Simulation summary

formula  space group  method  energy of mixing from KAgSe and KLiSe in the P4/nmm structure [meV/atom]
potassium lithium silver selenide K2LiAgSe2  P-4m2, tetragonal  vdW-DF  5.144